First-principles data

| formula | case | theory | remark | result |
|---|---|---|---|---|
| the aqueous cleavage of the Sn-O bond of Sn(CH3)(OH)2-OSn(OH)2CH3 (a cluster model of a tin-oxo resist) by acetic acid | 3 further explicit waters, etchant at 1 mol/L, a path on which the metal first binds the new group | PBE0-D3(BJ)/SMD//B3LYP-D4 | this method missed its lab check; no saddle was found, so a constrained structure stands in for it; includes the metal's uptake of water; the metal may hold too few waters; forms with a further bridge, which can be much lower, were left out | Gibbs free energy of the first transition state (Sn-O bond formation) relative to the separated reactants at 25 °C 4.6 kJ/mol; Gibbs energy of the second transition state relative to the separated reactants (Sn-O forms and Sn-O breaks, 25 °C) -1.6 kJ/mol |
| aqueous-phase Ge-H cleavage reaction between HF and the GeH(SiH₃)F-H cluster representing SiGe | 3 added explicit waters, c(etchant) = 1 mol/L, along the associative path | ωB97M-V/C-PCM//B3LYP-D4 | this method missed its lab check; in ωB97M-V/SMD it lies below a neighboring minimum, so is no barrier from that side | ΔG(separated reactants → TS1) for Ge-F formation with 2 H transfers at 25 °C 46.7 kJ/mol |
| oxidation of the Si-Si bond in the silicon cluster model Si(SiH₃)(OH)F-SiH₃ by H₂O₂ in aqueous solution | 3 more waters included explicitly, 1 mol dm⁻³ etchant, oxidation proceeds stepwise | PBE0-D3(BJ)/SMD//B3LYP-D4 | this method missed its lab check; in ωB97M-V/SMD it lies below a neighboring minimum, so is no barrier from that side | Gibbs free energy of the first transition state (Si-O bond formation and H transfer) relative to the separated reactants at 25 °C 38.1 kJ/mol |
| attack by H₂O₂, with retention of its O–O bond, that ruptures the Ge–O bond of a Ge(OH)₃-OGe(OH)₃ cluster representing GeO₂ in aqueous medium | 3 added explicit waters, c(etchant) = 1 mol/L, along the associative path | PBE0-D3(BJ)/SMD//B3LYP-D4 | this method missed its lab check; in ωB97M-V/SMD it lies below a neighboring minimum, so is no barrier from that side | Gibbs free energy of the first transition state (Ge-O bond formation and H transfer) relative to the separated reactants at 25 °C 38.3 kJ/mol; TS2 free energy referenced to the free reactants (H-transfer step, T = 25 °C) 42.9 kJ/mol |
| hydrolytic cleavage of the silicon–nitrogen bond of the SiCN model compound Si(CH₃)(OH)₂-NHSiH₃ by H2O in an aqueous medium | associative route in pure H₂O, 3 explicit waters in addition to the reactants | ωB97M-V/C-PCM//B3LYP-D4 | this method missed its lab check; in ωB97M-V/SMD it lies below a neighboring minimum, so is no barrier from that side | Gibbs free energy of the first transition state (Si-O bond formation and H transfer) relative to the separated reactants at 25 °C 100.2 kJ/mol; Gibbs free energy of TS2 (Si–N bond cleavage with 2 H transfers) relative to the separated reactants at 25 °C 99.3 kJ/mol |
| reaction in water in which HO₂⁻ oxidizes the Si-H bond of SiH(GeH₃)F-H (a molecular model of SiGe) | 3 more waters included explicitly, 1 mol dm⁻³ etchant, oxidation proceeds stepwise | LC-ωPBE-D3(BJ)/SMD//B3LYP-D4 | this method missed its lab check; no saddle was found, so a constrained structure stands in for it; in ωB97M-V/SMD it lies below a neighboring minimum, so is no barrier from that side | Gibbs free energy of the first transition state (Si-O bond formation) relative to the separated reactants at 25 °C 21.3 kJ/mol |
| the aqueous cleavage of the Ge-Ge bond of Ge(GeH3)(OH)2-GeH3 (a cluster model of germanium) by two HF | 3 further explicit waters, etchant at 1 mol/L, its parts already together, associative path | PBE0-D3(BJ)/SMD//B3LYP-D4 | this method missed its lab check; in ωB97M-V/SMD it lies below a neighboring minimum, so is no barrier from that side | ΔG(separated reactants → TS1) for Ge-F formation with 2 H transfers at 25 °C 48.4 kJ/mol |
| HF attack on a SiH(GeH₃)(SiH₃)-GeH₃ cluster representing SiGe with Si–Ge bond rupture in aqueous medium | 3 added explicit waters, c(etchant) = 1 mol/L, along the associative path | PBE0-D3(BJ)/SMD//B3LYP-D4 | this method missed its lab check; in ωB97M-V/SMD it lies below a neighboring minimum, so is no barrier from that side | ΔG(separated reactants → TS1) for Si-F formation with 2 H transfers at 25 °C 78.0 kJ/mol; free energy of the H-transfer transition state TS3 relative to the isolated reactants at 25 °C 96.4 kJ/mol |
| oxidation of the Si–C bond in Si(OSiH₃)₃-CH₃ (a cluster model of a low-k organosilicate dielectric) by aqueous H₂O₂ | 3 more waters included explicitly, 1 mol dm⁻³ etchant, oxidation proceeds stepwise | r2SCAN-D4/SMD//B3LYP-D4 | this method missed its lab check; in ωB97M-V/SMD it lies below a neighboring minimum, so is no barrier from that side | ΔG(separated reactants → TS1) for Si-O formation with 2 H transfers at 25 °C 85.8 kJ/mol |
| attack of an F⁻ ion on Ge(GeH₃)F₂–H (a cluster mimicking germanium) with Ge–H bond cleavage under aqueous conditions | 3 added explicit waters, c(etchant) = 1 mol/L, along the associative path | r2SCAN-D4/SMD//B3LYP-D4 | this method missed its lab check; no saddle was found, so a constrained structure stands in for it; in ωB97M-V/SMD it lies below a neighboring minimum, so is no barrier from that side | Gibbs free energy of the first transition state (Ge-F bond formation) relative to the separated reactants at 25 °C 31.1 kJ/mol |
| aqueous Ge-H hydrolysis of the SiGe model cluster Ge(SiH₃)₂F-H by H2O | associative route in pure H₂O, 3 explicit waters in addition to the reactants | r2SCAN-D4/SMD//B3LYP-D4 | this method missed its lab check; no saddle was found, so a constrained structure stands in for it | Gibbs free energy of the first transition state (Ge-O bond formation) relative to the separated reactants at 25 °C 25.7 kJ/mol |
| aqueous-phase acidic Si–Cl hydrolysis with H₃O⁺ in a SiH₂(SiH₃)–Cl cluster representing silicon after halogen etching | 3 added explicit waters, c(etchant) = 1 mol/L, along the associative path | PBE0-D3(BJ)/SMD//B3LYP-D4 | this method missed its lab check; no saddle was found, so a constrained structure stands in for it; probably too high, as the hydronium must stay beside the bond | Gibbs free energy of the first transition state (Si-O bond formation) relative to the separated reactants at 25 °C 52.3 kJ/mol |
| water attack facilitated by NH₃(aq) on the SiN_x model cluster Si(NH₂)₃-NH₂ with rupture of the Si–N bond | 3 added explicit waters, c(etchant) = 1 mol/L, along the associative path | ωB97M-V/C-PCM//B3LYP-D4 | this method missed its lab check; in ωB97M-V/SMD it lies below a neighboring minimum, so is no barrier from that side | Gibbs free energy of the first transition state (Si-O bond formation and H transfer) relative to the separated reactants at 25 °C 77.3 kJ/mol; TS2 free energy referenced to the free reactants (H-transfer step, T = 25 °C) 76.2 kJ/mol |
| the aqueous cleavage of the Ge-Si bond of GeHF2-SiH3 (a cluster model of SiGe) by HF2⁻ | 3 further explicit waters, etchant at 1 mol/L, associative path | LC-ωPBE-D3(BJ)/SMD//B3LYP-D4 | this method missed its lab check; no saddle was found, so a constrained structure stands in for it | Gibbs free energy of the first transition state (Ge-F bond formation and H transfer) relative to the separated reactants at 25 °C 33.5 kJ/mol |
| aqueous cleavage of the Ge-F bond of [GeF5-F]²⁻ by OH⁻ | 3 additional explicit water molecules, 1 M etchant, dissociative pathway | ωB97M-V/SMD//B3LYP-D4 | this method missed its lab check; no saddle was found, so a constrained structure stands in for it; continuum solvation is poor at so high a charge | Gibbs energy of the first transition state relative to the separated reactants (Ge-F breaks, 25 °C) 139.0 kJ/mol; ΔG‡ of TS2 (Ge–O bond making with H transfer, 25 °C) measured from the separated reactants 142.7 kJ/mol |
| the aqueous cleavage of the P-O bond of PO(OH)2-OPO(OH)2 (a cluster model of phosphosilicate glass) by OH⁻ | 3 further explicit waters, etchant at 1 mol/L, dissociative path | ωB97M-V/C-PCM//B3LYP-D4 | this method missed its lab check; no saddle was found, so a constrained structure stands in for it; in ωB97M-V/SMD it lies below a neighboring minimum, so is no barrier from that side | Gibbs energy of the first transition state relative to the separated reactants (P-O breaks and 3 H transfers, 25 °C) -11.2 kJ/mol; G(TS2) − ΣG(isolated reactants) for the P–O bond-forming step at 25 °C -9.1 kJ/mol |
| F⁻-induced Si–O scission of SiF₃-OSi(NH₂)₃ (SiON cluster model) in water | 3 added explicit waters, c(etchant) = 1 mol/L, along the associative path | LC-ωPBE-D3(BJ)/SMD//B3LYP-D4 | this method missed its lab check; no saddle was found, so a constrained structure stands in for it; in ωB97M-V/SMD it lies below a neighboring minimum, so is no barrier from that side | Gibbs free energy of the first transition state (Si-F bond formation) relative to the separated reactants at 25 °C 36.1 kJ/mol |
| OH⁻ attack on a SiH(GeH₃)F-GeH₃ cluster representing SiGe with Si–Ge bond rupture in aqueous medium | 3 added explicit waters, c(etchant) = 1 mol/L, along the associative path | r2SCAN-D4/SMD//B3LYP-D4 | this method missed its lab check; in ωB97M-V/SMD it lies below a neighboring minimum, so is no barrier from that side | ΔG(separated reactants → TS1) for Si-O formation with 2 H transfers at 25 °C 28.6 kJ/mol |
| the aqueous cleavage of the Si-Br bond of SiH2(SiH3)-Br (a cluster model of silicon after a halogen's etch) by water | 3 further explicit waters, in pure water, associative path | PBE0-D3(BJ)/SMD//B3LYP-D4 | this method missed its lab check; no saddle was found, so a constrained structure stands in for it | Gibbs free energy of the first transition state (Si-O bond formation) relative to the separated reactants at 25 °C 24.9 kJ/mol |
| aqueous cleavage of the Si-O bond of SiF3-OSO2OH (a cluster model of SiO2 in sulfuric acid) by HF2⁻ | 3 added explicit waters, c(etchant) = 1 mol/L, along the associative path | LC-ωPBE-D3(BJ)/SMD//B3LYP-D4 | this method missed its lab check; no saddle was found, so a constrained structure stands in for it | Gibbs free energy of the first transition state (Si-F bond formation) relative to the separated reactants at 25 °C -56.0 kJ/mol |
| the aqueous cleavage of the Si-C bond of SiF3-CH3 (a cluster model of a low-k organosilicate) by F⁻ | 2 further explicit waters, etchant at 1 mol/L, associative path | LC-ωPBE-D3(BJ)/SMD//B3LYP-D4 | this method missed its lab check; no saddle was found, so a constrained structure stands in for it; in ωB97M-V/SMD it lies below a neighboring minimum, so is no barrier from that side | Gibbs free energy of the first transition state (Si-F bond formation) relative to the separated reactants at 25 °C 33.4 kJ/mol |
| the aqueous cleavage of the Si-O bond of Si(OH)-O at a corner of the cube Si8O12, whose other corners bear H (a cluster model of SiO2) by HF2⁻ | 3 further explicit waters, etchant at 1 mol/L, associative path | r2SCAN-D4/SMD//B3LYP-D4 | this method missed its lab check; in ωB97M-V/SMD it lies below a neighboring minimum, so is no barrier from that side | Gibbs free energy of the first transition state (Si-F bond formation) relative to the separated reactants at 25 °C 10.8 kJ/mol |
| the aqueous cleavage of the Ge-Si bond of Ge(GeH3)(SiH3)(OH)-SiH3 (a cluster model of SiGe) by F⁻ | 3 further explicit waters, etchant at 1 mol/L, direct path with no adduct | ωB97M-V/C-PCM//B3LYP-D4 | this method missed its lab check; no saddle was found, so a constrained structure stands in for it | Gibbs free energy change from the isolated reactants to the first transition state, where the germanium–fluorine bond forms and the germanium–silicon bond breaks, at 25 °C 138.4 kJ/mol |
| the aqueous oxidation of the Ga-P bond of Ga(OH)2(H2O)-PH2 (a cluster model of GaP) by Cl2 | 3 further explicit waters, etchant at 1 mol/L, multistep oxidation | r2SCAN-D4/SMD//B3LYP-D4 | this method missed its lab check; no saddle was found, so a constrained structure stands in for it; includes the metal's uptake of water; the metal may hold too few waters | Gibbs energy of the first transition state relative to the separated reactants (P-Cl forms and Cl-Cl breaks, 25 °C) 10.9 kJ/mol; G(TS2) − ΣG(isolated reactants) for the P–Cl bond-forming step at 25 °C -201.0 kJ/mol |